DFT results

Compound; Case; Method; Remark; Result
Cl_O in a-Ga2O3; O site, first coordination shell in the undefected structure: 3 Ga at 1.90, 1.90, 1.98 Å; DD-PBE0; "a learned potential made the glass; not checked against measurements; one site in one model"; Fermi level, counted upwards from the conduction band minimum, at which the ion takes two electrons and parts into a neutral O vacancy and a distant ion (charge +1) -0.74 eV
initially bare hexagonal La2O3(0001), after replacing 3.3 O per nm² by 2 F each; removal of one surface atom as LaF3(g), 1.20 nm² cell; rev-vdW-DF2//r²SCAN+rVV10; "not checked against measurements; a rebuilt layer, which a real surface needn't reach; an upper bound"; lowest-energy removal cost among the sites examined, any ligands taken off the surface 7.04 eV